We ran r²SCAN on ZrB2 (P6/mmm) (AlB2-type structure, in shear on (11-22) along [-1-123], other stresses relaxed) and found that its strain energy (at 21% shear strain) is 252.4 meV/atom, its strain energy (at 24.5% shear strain) is 334.6 meV/atom, its strain energy (at 28% shear strain) is 424.2 meV/atom, its strain energy (at 31.5% shear strain) is 516.9 meV/atom, its strain energy (at 35% shear strain) is 610.4 meV/atom and its strain energy (at 38.5% shear strain) is 703.7 meV/atom. We ran r²SCAN on ordered Ga-for-Si substitution (1 per 16 Si sites) in Si (Fd-3m) (neutral Si15Ga cell of symmetry F-43m, in shear on (111) along [11-2], other stresses relaxed) and found that its strain energy (at 42% shear strain) is 343.4 meV/atom and its strain energy (at 45.5% shear strain) is 381.0 meV/atom. When Cu (Fm-3m) (in uniaxial strain normal to (111), lateral lattice held) is calculated with r²SCAN (remark: past the first instability in r2SCAN), the strain energy (at 15.8% tensile strain) is 164.3 meV/atom, the strain energy (at 16.5% tensile strain) is 176.7 meV/atom, the strain energy (at 18% tensile strain) is 202.0 meV/atom, the strain energy (at 21% tensile strain) is 253.8 meV/atom, the strain energy (at 24% tensile strain) is 305.9 meV/atom and the strain energy (at 27% tensile strain) is 357.4 meV/atom. When Al3Sc (Pm-3m) (L12 structure, in tension along [111], other stresses relaxed) is calculated with r²SCAN, the strain energy (at 1% tensile strain) is 1.0 meV/atom, the strain energy (at 2.5% tensile strain) is 6.2 meV/atom, the strain energy (at 5% tensile strain) is 23.0 meV/atom, the strain energy (at 7.5% tensile strain) is 48.0 meV/atom, the strain energy (at 10% tensile strain) is 79.5 meV/atom and the strain energy (at 12.5% tensile strain) is 116.2 meV/atom. We ran r²SCAN on Ge (Fd-3m) (in hydrostatic tension) and found that its strain energy (at 0.8% mean linear strain) is 3.0 meV/atom, its strain energy (at 2% mean linear strain) is 17.2 meV/atom, its strain energy (at 4% mean linear strain) is 63.7 meV/atom, its strain energy (at 6% mean linear strain) is 132.9 meV/atom, its strain energy (at 8% mean linear strain) is 219.8 meV/atom and its strain energy (at 10% mean linear strain) is 320.2 meV/atom. We ran r²SCAN on ordered C-for-N substitution (1 per 8 N sites) in AlN (P63mc) (wurtzite structure, neutral Al8N7C cell of symmetry Cm, in tension along [0001], other stresses relaxed) (remark: the cell distorts with no load, and only one orientation of that was followed) and found that its strain energy (at 1% tensile strain) is 0.8 meV/atom, its strain energy (at 2.5% tensile strain) is 5.2 meV/atom and its strain energy (at 3.1% tensile strain) is 8.1 meV/atom. We ran r²SCAN on BAs (F-43m) (in shear on (111) along [-1-12], other stresses relaxed) and found that its strain energy (at 1.4% shear strain) is 1.0 meV/atom, its strain energy (at 3.5% shear strain) is 6.6 meV/atom, its strain energy (at 7% shear strain) is 26.9 meV/atom, its strain energy (at 10.5% shear strain) is 61.5 meV/atom, its strain energy (at 14% shear strain) is 110.9 meV/atom and its strain energy (at 17.5% shear strain) is 174.8 meV/atom. We ran r²SCAN on TiN (Fm-3m) (in compression along [100], other stresses relaxed) and found that its strain energy (at 0.8% compressive strain) is 1.1 meV/atom, its strain energy (at 2% compressive strain) is 7.3 meV/atom, its strain energy (at 4% compressive strain) is 31.6 meV/atom, its strain energy (at 6% compressive strain) is 77.4 meV/atom, its strain energy (at 8% compressive strain) is 149.7 meV/atom and its strain energy (at 10% compressive strain) is 254.7 meV/atom. When CaF2 (Fm-3m) (fluorite-type structure, in tension along [100], other stresses relaxed) is calculated with r²SCAN (remark: past the first instability in r2SCAN), the strain energy (at 12.5% tensile strain) is 88.6 meV/atom, the strain energy (at 15% tensile strain) is 125.5 meV/atom, the strain energy (at 17.5% tensile strain) is 168.0 meV/atom, the strain energy (at 20% tensile strain) is 215.9 meV/atom, the strain energy (at 22.5% tensile strain) is 268.9 meV/atom and the strain energy (at 25% tensile strain) is 326.6 meV/atom. We ran r²SCAN on ordered Al-for-Ga substitution (1 per 2 Ga sites) in GaN (P63mc) (wurtzite structure, neutral GaAlN2 cell of symmetry P3m1, Al fills whole (0001) planes, in shear on (10-10) along [-12-10], other stresses relaxed) and found that its strain energy (at 1.4% shear strain) is 0.8 meV/atom, its strain energy (at 3.5% shear strain) is 5.2 meV/atom, its strain energy (at 7% shear strain) is 20.5 meV/atom, its strain energy (at 10.5% shear strain) is 45.3 meV/atom, its strain energy (at 14% shear strain) is 78.5 meV/atom and its strain energy (at 17.5% shear strain) is 118.7 meV/atom. We ran r²SCAN on Ta (Im-3m) (in uniaxial strain normal to (100), lateral lattice held) and found that its strain energy (at 18% tensile strain) is 346.2 meV/atom. When Al (Fm-3m) (in shear on (110) along [001], other stresses relaxed) is calculated with r²SCAN (remark: past the first instability in r2SCAN), the strain energy (at 21% shear strain) is 97.9 meV/atom, the strain energy (at 24.5% shear strain) is 129.1 meV/atom, the strain energy (at 28% shear strain) is 161.9 meV/atom, the strain energy (at 31.5% shear strain) is 195.4 meV/atom and the strain energy (at 35% shear strain) is 227.9 meV/atom. We ran r²SCAN on Ir (Fm-3m) (in shear on (111) along [11-2], other stresses relaxed) and found that its strain energy (at 1.4% shear strain) is 1.8 meV/atom, its strain energy (at 3.5% shear strain) is 11.3 meV/atom, its strain energy (at 7% shear strain) is 43.7 meV/atom and its strain energy (at 10.5% shear strain) is 92.9 meV/atom. When MoSi2 (I4/mmm) (C11b structure, in compression along [001], other stresses relaxed) is calculated with r²SCAN, the strain energy (at 12% compressive strain) is 429.2 meV/atom, the strain energy (at 14% compressive strain) is 609.6 meV/atom and the strain energy (at 16% compressive strain) is 826.6 meV/atom. We ran r²SCAN on InP (F-43m) (in biaxial tension in (111), equal strains in the plane, free along its normal) and found that its strain energy (at 0.8% biaxial strain) is 1.5 meV/atom, its strain energy (at 2% biaxial strain) is 9.1 meV/atom, its strain energy (at 4% biaxial strain) is 34.7 meV/atom, its strain energy (at 6% biaxial strain) is 74.6 meV/atom, its strain energy (at 8% biaxial strain) is 126.5 meV/atom and its strain energy (at 10% biaxial strain) is 188.2 meV/atom. We ran r²SCAN on Ga2O3 (C2/m) (β-gallia-type structure, axes b < c < a, β = 104°, in biaxial tension in (010), equal strains in the plane, free along its normal) and found that its strain energy (at 0.8% biaxial strain) is 1.4 meV/atom, its strain energy (at 2% biaxial strain) is 9.3 meV/atom, its strain energy (at 4% biaxial strain) is 36.7 meV/atom and its strain energy (at 6% biaxial strain) is 79.8 meV/atom. When TaN (P-6m2) (WC-type structure, in shear on (11-22) along [11-2-3], other stresses relaxed) is calculated with r²SCAN, the strain energy (at 1.4% shear strain) is 2.0 meV/atom, the strain energy (at 3.5% shear strain) is 12.2 meV/atom, the strain energy (at 7% shear strain) is 48.1 meV/atom, the strain energy (at 10.5% shear strain) is 106.6 meV/atom, the strain energy (at 14% shear strain) is 185.4 meV/atom and the strain energy (at 17.5% shear strain) is 282.1 meV/atom. We ran r²SCAN on NiSi (Pnma) (MnP-type structure, axes b < a < c, in shear on (001) along [010], other stresses relaxed) and found that its strain energy (at 1.4% shear strain) is 0.9 meV/atom, its strain energy (at 3.5% shear strain) is 5.4 meV/atom, its strain energy (at 7% shear strain) is 20.9 meV/atom, its strain energy (at 8.8% shear strain) is 31.4 meV/atom, its strain energy (at 9.9% shear strain) is 38.6 meV/atom and its strain energy (at 10.5% shear strain) is 42.6 meV/atom. When Si3N4 (P63/m) (β-Si3N4-type structure, in tension along [10-11], other stresses relaxed) is calculated with r²SCAN, the strain energy (at 26.2% tensile strain) is 630.1 meV/atom and the strain energy (at 27.5% tensile strain) is 674.6 meV/atom. When LiTaO3 (R3c) (LiNbO3-type structure, in shear on (0001) along [2-1-10], other stresses relaxed) is calculated with r²SCAN, the strain energy (at 15.8% shear strain) is 63.6 meV/atom and the strain energy (at 17.5% shear strain) is 73.3 meV/atom. We ran r²SCAN on TiSi2 (Fddd) (C54 structure, axes b < a < c, in biaxial tension in (100), equal strains in the plane, free along its normal) and found that its strain energy (at 0.8% biaxial strain) is 2.6 meV/atom, its strain energy (at 2% biaxial strain) is 15.4 meV/atom, its strain energy (at 4% biaxial strain) is 57.7 meV/atom, its strain energy (at 6% biaxial strain) is 121.6 meV/atom and its strain energy (at 8% biaxial strain) is 202.3 meV/atom. We ran r²SCAN on C (Fd-3m) (in tension along [210], other stresses relaxed) and found that its strain energy (at 15% tensile strain) is 348.2 meV/atom and its strain energy (at 17.5% tensile strain) is 450.4 meV/atom. When MgO (Fm-3m) (in tension along [111], other stresses relaxed) is calculated with r²SCAN (remark: past the first instability in r2SCAN), the strain energy (at 17.5% tensile strain) is 289.7 meV/atom, the strain energy (at 20% tensile strain) is 370.8 meV/atom, the strain energy (at 22.5% tensile strain) is 459.3 meV/atom, the strain energy (at 25% tensile strain) is 554.4 meV/atom, the strain energy (at 27.5% tensile strain) is 655.4 meV/atom and the strain energy (at 30% tensile strain) is 761.4 meV/atom. We ran r²SCAN on Ti (P63/mmc) (in shear on (0001) along [1-100], other stresses relaxed) (remark: in r2SCAN the structure is unstable, or nearly so, even before it's strained) and found that its strain energy (at 19.2% shear strain) is 84.7 meV/atom, its strain energy (at 20.1% shear strain) is 90.7 meV/atom and its strain energy (at 21% shear strain) is 90.1 meV/atom.